Computed values

Formula & Space group & System & Method & Remark & Result \\
\hline
HfTiGe & P4/nmm & - & HSE06 hybrid DFT & - & electronic density of states near the Fermi level (within about 0.4 eV) 0.582 states/eV per atom \\
Ta3Mo & C2/m & (100) surface, 4.6 Å film & HSE06 hybrid DFT & doubtful & electronic density of states near the Fermi level (within about 0.2 eV) 1.169 states/eV per atom \\
InSbS & C2/m, monoclinic & - & rVV10 & - & bulk modulus 20 GPa \\
SnGeC5Si & I-4 & - & r2SCAN meta-GGA & - & volume per atom 10.7 Å³ per atom \\
Zr$_{2}$RuPd & P4/mmm, tetragonal & neutral Ru-on-Zr antisite defect, 32-atom supercell & r2SCAN meta-GGA & - & electronic density of states near the Fermi level (within about 0.4 eV) 0.696 states/eV per atom \\
MgCuSb & Cmc21 & Se substituting for Sb, 1 in 8 & HISS & - & electronic density of states near the Fermi level (within about 0.4 eV) 0.128 states/eV per atom \\
HgZn2SSe2 & I-4m2 & - & DFT (PBEsol) & - & softest optical mode frequency at q = 0 (negative if unstable) 29.49 cm⁻¹ \\
Er$_{2}$O$_{2}$Se (erbium oxyselenide) & P-3m1, trigonal & - & DFT (PBEsol) & - & magnetic moment 1.18 μ_B/atom \\
NbCo$_{3}$Al$_{2}$ & P4/mmm, tetragonal & (101)-oriented surface, 10.6 Å thin film & DFT-LDA & - & electron work function 4.35 eV \\
KAuS$_{3}$ & C2/c, monoclinic & (001)-oriented surface, 10.3 Å thin film & r2SCAN+D3(BJ)-ATM & - & surface energy 0.20 J/m² \\
La3Pt2Cu4 & C2/m & (001) surface, 8.0 Å film & DFT (PBEsol) & - & surface energy 1.06 J/m² \\
La2YAlO6 & P21/c & - & r2SCAN meta-GGA & - & harmonic mean of the directional hole effective masses 1.546 mₑ; excess enthalpy over a mechanical mixture of Pnma LaYO$_{3}$ and Pnma LaAlO$_{3}$ 67.07 meV atom⁻¹ \\